Calculated properties

| formula | symmetry | method | cell volume per atom [Å3/atom] |
|---|---|---|---|
| CuInUSe3 | Cmcm | r2SCAN+rVV10 | 26 |
| RhIr2Cu intermetallic | C2/m, no. 12 | r²SCAN | 14 |